Computed values

When a Zn atom (bonded to 4 O; 3.06 Å from the defect) at interstitial H (charge -1; as a hydroxyl; nearest metals Zn at 2.5 Å, Zn at 2.6 Å, Zn at 2.7 Å, Zn at 2.8 Å and Zn at 2.9 Å) in gallium zinc oxide (amorphous, 1 Ga per 5 Zn) is calculated with LAK on r2SCAN geometries (remark: such values missed their lab check; a learned potential made the glass; metals trap two of the electrons, and in HSE06 such forms are almost never as stable as charge +1; includes a lasting rearrangement of the glass), the QCC C_Q for Zn-67 is 33.7 MHz.